Calculations on a niobium dopant on a zirconium site next to a strontium dopant on a zirconium site in m-zirconium dioxide (charge -2, spin 1/2, about C1 symmetry, nucleus: Zr with 7 O at 2.06 to 2.27 Å, 3.41 Å from the atom with the most spin) with DD-PBE0 on HSE06 geometries (remark: hardly checked against measurements for such a metal; the isotropic part is numerically unsure by about 3 MHz; the isotropic part lacks core polarization) yield an isotropic component of the ⁹¹Zr hyperfine tensor of -9.69 MHz.